First-principles data

[r2SCAN+rVV10] 6L WS2 (AbA/BcB/CaC/AbA/CaC/BcB), sites labeled bottom to top, uppercase for anions and lowercase for cations (remark: not checked against measurements): share of the valence band maximum on layer 6 from the bottom = 3 %, conduction band minimum relative to the vacuum above (at K) = -4.043 eV, share of the conduction band minimum on layer 1 from the bottom = 100 %, share of the conduction band minimum on layer 2 from the bottom = 0.00 %, share of the conduction band minimum on layer 3 from the bottom = 0.00 %, share of the conduction band minimum on layer 4 from the bottom = 0.00 %
[r2SCAN] zincblende Si0.5Ge0.5, Cu interstitial, ordered compound, not a random alloy, M_tot(q = +1) = 0 μB, M_tot(q = 0) = 1 μB (remark: such values missed their lab check): relaxation energy (charge +1, from the geometry of charge 0) = 0.02 eV, Huang Rhys factor (charge +1, from the geometry of charge 0) = 0.60, effective phonon energy (charge +1, along the +1/0 configuration coordinate) = 28 meV, relaxation energy (charge 0, from the geometry of charge +1) = 0.02 eV, Huang Rhys factor (charge 0, from the geometry of charge +1) = 0.58, effective phonon energy (charge 0, along the +1/0 configuration coordinate) = 28 meV
[HSE06 ΔSCF on r2SCAN geometries] magnesium monoxide (#225), H–vacancy complex (H_i–Va_O), charge +1, atom: Mg with 5 O at 2.02 to 2.08 Å, 2.2 Å from the defect (remark: such values missed their lab check, which had only other elements; the H fills the vacancy; the frozen core may make Mg's shifts 10 to 20% too large): core-level Mg 2p binding-energy shift (relative to the perfect crystal) = 0.59 eV
[RPBE//r2SCAN+rVV10] clean Ni(100) slab, etch step XeF2(g) → F (on 2 Ni) + XeF (on 2 Ni) (XeF2 breaking its Xe-F bond), A = 0.96 nm² per surface cell (remark: not checked against measurements): reaction energy (from the separated reactants to the product) = -1.73 eV
[r2SCAN-D4/SMD//B3LYP-D4] wet-etch step in which HF in water breaks the Ta-O bond of the Ta2O5 cluster model TaO(OH)2-OTaO(OH)2, explicit solvation by 2 further H2O, 1 mol dm⁻³ etchant, mechanism in which the metal first coordinates the new ligand (remark: this method missed its lab check; the vibrations don't confirm a saddle; the metal has fewer neighbors than in many solids, so may react far more easily than its film; the metal may hold too few waters; ωB97M-V's barriers on metals are below measured ones; forms with a further bridge, which can be much lower, were left out): Gibbs energy barrier at 25 °C (largest rise from the reactants or any minimum reached first) = 65.7 kJ/mol, log10 of the Eyring rate per bond in s⁻¹ (25 °C, 1 mol/L of etchant) = 1.3
[HSE06] 4H-SiC (P63mc), B on C's site next to Be on Si's site, 4H polytype, charge -2, spin 1/2, on the hexagonal site of Si and the quasi-cubic site of C, about Cs symmetry, nucleus: C with 4 Si at 1.88 to 1.91 Å, 3.08 Å from the atom with the most spin: principal ¹³C hyperfine value (smallest in size) = 12.7 MHz, principal ¹³C hyperfine value (middle in size) = 12.9 MHz, principal ¹³C hyperfine value (largest in size) = 21.2 MHz, core-polarization part of the isotropic ¹³C hyperfine coupling = -2.68 MHz
[r2SCAN] monoclinic hafnium(IV) oxide (#14), Ni interstitial, M_tot = 0 μ_B at q = +2, M_tot = 1 μ_B at q = +1 (remark: the host also self-traps holes; such values missed their lab check): emission width at 0 K (hole capture at charge +1) = 0.56 eV
[HSE06 (partly with r2SCAN force constants) + T-matrix and Boltzmann transport] bixbyite diindium trioxide, Co substituting for In, S6-symmetry In site, charge +1, N↑ − N↓ = 1, free carriers not scattering phonons, 1e20 cm⁻³ defects (remark: the same calculation in r2SCAN missed its lab check on dopants that give free carriers; the defect's scattering is probably a little low; leaves out scattering by the defect's spin or reorientation; the change in the bonds probably reaches beyond the atoms calculated): lattice thermal conductivity at 300 K (with only the defect's force-constant change) = 12.1 W/(m K)
[transition-state theory on rev-vdW-DF2//r2SCAN+rVV10] hydroxylated hexagonal La2O3(0001) surface with 10.0 OH/nm², reaction O-TaCl4* + H2O → O-TaCl3(OH)* + HCl (co-reactant's ligand exchange; following O-H* + TaCl5 → O-TaCl4* + HCl; the grafted Ta is bonded to two O of the surface; one surface proton has also moved), lateral cell area of 1.20 nm² (remark: r2SCAN+rVV10 missed its lab check on barriers; a lower path may exist; the products lie above the transition state; the saddle may be that of another motion): log10 of the rate of crossing the barrier in s⁻¹ (from the gas at 1 Torr, per free site, 100 °C) = 1.1, log10 of the rate of crossing the barrier in s⁻¹ (from the gas at 1 Torr, per free site, 200 °C) = 1.4, log10 of the rate of crossing the barrier in s⁻¹ (from the gas at 1 Torr, per free site, 300 °C) = 1.6, log10 of the rate of crossing the barrier in s⁻¹ (from the gas at 1 Torr, per free site, 400 °C) = 1.8, log10 of the rate constant of crossing the barrier in s⁻¹ (from the adsorbed state, 100 °C) = 5.9, log10 of the rate constant of crossing the barrier in s⁻¹ (from the adsorbed state, 200 °C) = 7.6
[r2SCAN+rVV10 on r2SCAN geometries] rearranged form of bare β-Si3N4(0001), one impact of a neutral 50 eV Ar atom, incident at 55° from the normal, on a line that passes 0.82 Å from N 0.5 Å below the top and 1.53 Å from Si 1.9 Å below the top, slab at 0 K (remark: not checked against measurements; one trajectory, not a mean): lasting energy change (of the relaxed slab and whatever left it, at rest, over the untouched slab and the free projectile) = 5.75 eV
[harmonic transition-state theory on rev-vdW-DF2] the reaction SiH2I2* → SiH2I* + I* on Co/Si-terminated CoSi(100) precovered with 3.4 CH2CHCH2 per nm², 1.17 nm² cell (remark: this method missed its lab check on clean surfaces' barriers; the barrier may be too high, as the path starts above the reactants' lowest state; the layer rearranges into a higher form than its reference, and a lower one may exist): log10 of the reaction probability per collision from the gas (300 °C, if the layer doesn't block it) = 0.0
[r2SCAN+rVV10] free-standing monolayer 1H-MoSe2 with a vacancy of one Mo and three of its Se neighbours (cut from the upper face), 77-atom periodic sheet (remark: the defect has reconstructed, with an atom moved to another site): calculated gap between the filled and empty levels at Γ = 0.89 eV
[HSE06 on r2SCAN geometries] amorphous In-Ga-Zn oxide (In:Ga:Zn = 5:1:3), O atom (bonded to 3 In at 2.04 to 2.10 Å), defect-free, quenched sample 5 (remark: such values missed their lab check; a learned potential made the glass): quadrupole coupling C_Q of ¹⁷O = 4.16 MHz
[r2SCAN] amorphous multicomponent oxide with In, Ga and Zn cations in a mole ratio of 2:1:3, O atom (bonded to 2 In and 2 Zn at 1.93 to 2.19 Å), undefected host, quenched structure no. 7 (remark: such values missed their lab check; a learned potential made the glass; the sign means little, as η is near 1): quadrupole coupling C_Q of ¹⁷O = 2.32 MHz, field-gradient asymmetry η = 0.91
[HSE06] interstitial O atom in the vicinity of the a-Al2O3/a-InGaZn4O7 interface, on the a-Al2O3 side, 0.3 Å from interface 2, bonds to Al: 3 at charge 0, 3 at charge -2 (remark: one site in one model; the defect moves or rebonds away from this site; not converged with the cell's size; this method missed its lab check): effective correlation energy U (charge -1) = -0.45 eV
[LAK with a full core hole on r2SCAN geometries] Ga-Zn-O in the amorphous phase (Ga:Zn at. ratio 1:5), O atom (neighbours Zn at 1.92 Å (which has 4 O), Zn at 1.96 Å (4 O), Zn at 1.96 Å (4 O), Zn at 2.00 Å (4 O)), defect-free, melt-quenched sample 7, broadened by 1 eV, energy scale aligned to the experimental peak of ZnO (remark: such values missed their lab check; a learned potential made the glass): onset of the O K-edge absorption (where the cross-section reaches 0.25 Mb) = 532.03 eV, centroid of the O K-edge absorption (over 528 to 548 eV) = 538.76 eV, peak energy of the O K-edge absorption (1st of 4 peaks) = 534.7 eV, peak energy of the O K-edge absorption (2nd of 4 peaks) = 537.8 eV, peak energy of the O K-edge absorption (3rd of 4 peaks) = 542.6 eV, peak energy of the O K-edge absorption (4th of 4 peaks) = 544.9 eV
[r2SCAN] amorphous multicomponent oxide with In, Ga and Zn cations in a mole ratio of 3:2:1, O atom (of a hydroxyl; neighbours Ga at 2.04 Å (which has 5 O), In at 2.19 Å (6 O), In at 2.27 Å (4 O); H at 0.983 Å; 0.98 Å from the defect) at interstitial H (charge -1; as a hydroxyl; nearest metals Ga at 2.5 Å, Ga at 2.6 Å, Ga at 2.6 Å, In at 2.8 Å and In at 2.8 Å) (remark: such values missed their lab check; a learned potential made the glass; it may ionize in a larger cell; metals trap two of the electrons, and in HSE06 such forms are almost never as stable as charge +1; includes a lasting rearrangement of the glass): quadrupole coupling C_Q of ¹⁷O = -5.06 MHz, field-gradient asymmetry η = 0.39
[HSE06-D3(BJ)//r2SCAN+rVV10 with a ωB97M-V cluster correction] dehydroxylated α-quartz SiO2(0001) with siloxane bridges, etch step (*O)2SiF2 + HF(g) + HF(g) → (*O)SiF3 + *OH + HF(g) (HF breaking the Si-O back bond, with a second HF as the proton's relay; once the site has reacted with 2 HF), 1.44 nm² slab model (remark: r2SCAN+rVV10 missed its lab check on barriers): activation barrier (from the adsorbed state) = 0.96 eV, transition-state energy (relative to the separated reactants) = 0.25 eV, reverse barrier (from the adsorbed products) = 0.85 eV
[r2SCAN on HSE06 geometries] C (Fd-3m), W on C's site, charge -1, spin 1/2, about D2d symmetry: net spin on all the C atoms = 0.34 electrons, net spin on all the W atoms = 0.66 electrons
[rev-vdW-DF2] Sc(Me-amd)3 adsorbed on Al/Sc-terminated Al3Sc(111) precovered with 6.9 CH3 per nm², 2.03 nm² cell, Me-amd: N,N'-dimethylacetamidinate: longest Sc-N bond length within the adsorbate = 2.29 Å, longest C-N bond length within the adsorbate = 1.45 Å, longest Sc-C bond length within the adsorbate = 2.64 Å, C-C bond length within the adsorbate = 1.51 Å
[r2SCAN+rVV10 with HSE06 band edges + a hydrogenic model with r2SCAN's band mass] Bi3SbTe6 (#166), As substituting for Te, ordered alloy, 3-fold Bi-coordinated 6c site, mean host bond length 3.07 Å (remark: spin-orbit coupling matters here, and is left out; this method missed its lab check): transition level above valence band (0/-1) = 0.00 eV, transition level below conduction band (0/-1) = 0.70 eV
[r2SCAN] Ti2CN (I41/amd), Cl trapped at a vacancy of C, Cl next to 6 Ti and 5 N and 7 C, one N atom moved from its own site to a site of C: Bader charge of Cl = -0.86 e, Bader volume of Cl = 15.2 Å³
[HSE06-D3(BJ)//r2SCAN+rVV10] fluorinated (111)-oriented slab of bixbyite Y2O3 with 3.1 × 10¹⁴ fluorine atoms per cm², reaction Y(OCH3)3* → Y vacancy + Y(OCH3)3(g) at a top Y atom (originally bonded to 3 O and 3 F), A = 1.94 nm² per surface cell (remark: not checked against measurements): desorption energy of the etch product = 8.77 eV
[PBE0-D3(BJ)/SMD//B3LYP-D4] aqueous cleavage of the Si-O bond of SiF-O at a corner of the cube Si8O12, whose other corners bear H (a cluster model of SiO2) by water, extra explicit H2O: 3, medium: pure water, mechanism: associative (remark: this method missed its lab check): Gibbs energy barrier at 25 °C (largest rise from the reactants or any minimum reached first) = 67.5 kJ/mol, log10 of the Eyring rate per bond in s⁻¹ (25 °C, in pure water) = 1.0
[r2SCAN+rVV10//rev-vdW-DF2] Be4(NO3)6O (solid), molecules packed in space group P3, Z(primitive) = 3 (remark: the same calculation in rev-vdW-DF2 missed its lab check on differences between like compounds; melting and decomposition are ignored): log10 of the vapor pressure in Pa (25 °C) = -6.3, log10 of the vapor pressure in Pa (75 °C) = -2.9, log10 of the vapor pressure in Pa (125 °C) = -0.3, log10 of the vapor pressure in Pa (175 °C) = 1.6, sublimation temperature at a vapor pressure of 1 Torr = 463 K
[RPBE on r2SCAN+rVV10 geometries] parallel-plate capacitor of wurtzite-type Al0.67Sc0.33N(0001) with both Pt(111) plates grounded, 8 cation planes, ordered alloy with zigzag chains of the minority cation, fcc Pt strained to the film, abrupt single-domain model, first metal plane of the top electrode replaced by Mo, polarization pointing away from the top interface (remark: the same calculation in HSE06 missed its lab check; an electrode reconstructed): electron barrier (interface that the polarization points away from) = 0.68 eV, electron barrier (interface that the polarization points toward) = 2.05 eV, hole barrier (interface that the polarization points away from) = 2.40 eV, hole barrier (interface that the polarization points toward) = 1.02 eV
[PBEsol on rescaled r2SCAN geometries] nickel monosilicide (#62), complex of substitutional As_Si with off-centre F_Si, MnP-type, 96-site supercell, pair separation 3.00 Å, lattice-site separation 2.65 Å, no common host neighbors, F coordinated by 3 Ni (remark: not checked against measurements; may include binding to the vacancy beside F; the interaction reaches far, so further shells and periodic images may matter): binding energy (positive if they attract) = 0.299 eV
[r2SCAN+rVV10] fluorinated β-Ga2O3(010), with 11.6 F per nm², ligand transfer F* + Ga(NMe2)3 → NMe2* + GaF(NMe2)2, which hands NMe2 to a top Ga atom (originally bonded to 3 F and 2 O), 1.37 nm² cell (remark: not checked against measurements; the surface is metastable, as it has a lower form): adsorption energy before reaction (negative if bound) = -3.93 eV, reaction energy (from the separated reactants to the separated products) = -1.21 eV, reaction energy (from the separated reactants to the adsorbed products, before desorption) = -3.82 eV, desorption energy of the gaseous product = 2.61 eV
[HSE06-D3(BJ)//r2SCAN+rVV10] H-terminated Ge(100)-(2×1) (one H per dimer atom), etch step (*Ge)2(*GeH)Ge(OH) + H2O(g) + NH3(g) → (*Ge)2Ge(OH)2 + *GeH2 + NH3(g) (H2O breaking the Ge-Ge dimer bond, with NH3 as the proton's relay), 1.28 nm² slab model (remark: not checked against measurements; other bonds change too): reaction energy (from the separated reactants to the separated products) = -0.15 eV, reaction energy (from the separated reactants to the adsorbed products, before desorption) = -0.65 eV, desorption energy of the gaseous product = 0.50 eV
[r2SCAN] a Ge dangling bond (backed by three O) with Sb in place of the Ge near the interface of GeO2 on Ge(001), 3.6 Å into the amorphous GeO2 from interface 2 (remark: one site in one model; shallow levels aren't counted): stable charge across the gap of Ge = 0.00 e
[LAK on r2SCAN geometries] InAs (F-43m) with N on 1.56% of the As sites (2.8×10²⁰ cm⁻³), periodic array of neutral dopants, at the undoped r2SCAN+rVV10 lattice, no spin-orbit coupling (remark: not checked against measurements): shift of the valence band edge on doping (aligned at the host's cores) = -0.011 eV, spectral weight kept by the valence band edge = 97 %, share of the valence band edge on N = 0.6 %, shift of the conduction band edge on doping (aligned at the host's cores) = -0.223 eV, spectral weight kept by the conduction band edge = 81 %, share of the conduction band edge on N = 2.5 %
[PBEsol] O/Ru(0001) at θ = 1/4 ML, hcp hollow sites, (2×2), band of the antisymmetric Hf-N stretch of N bonded to two C and Hf (mixed with the skeletal bend at N bonded to two C and Hf; rock of CH3 bonded to N; one mode per cell) at the reacting site after the step Hf(NMe2)4 → Hf(NMe2)3* + NMe2*, A_cell = 1.0 nm² (remark: the product may have lower forms): mean length of the stretching bonds = 2.069 Å